Computed values

HSE06 on r²SCAN geometries gives Si-site Ru at a full 60° dislocation in Si (space group Fd-3m) (Burgers vector 1/2⟨110⟩, line along ⟨110⟩, glide plane (111), core structure: glide set, with a 5/7 ring and its core atoms paired along the line, one defect per 15.4 Å of line) (remark: the same calculation in r2SCAN missed its lab check) a binding energy to the dislocation in charge state 0 (positive = attractive) of 0.85 eV.

r²SCAN gives Be on Si's site at the Si core of the basal 90° Shockley partial in SiC (space group P63mc) (4H polytype, Burgers vector 1/3⟨1-100⟩, line along ⟨11-20⟩, glide plane (0001), core structure: glide set, with the double-period reconstruction, one defect per 12.3 Å of line) (remark: this method missed its lab check in Si) a segregation energy to the dislocation with E_F at VBM + 0.48 eV, sign chosen so that positive means attraction of 3.26 eV and a segregation energy to the dislocation with E_F at VBM + 2.4 eV, sign chosen so that positive means attraction of 0.29 eV.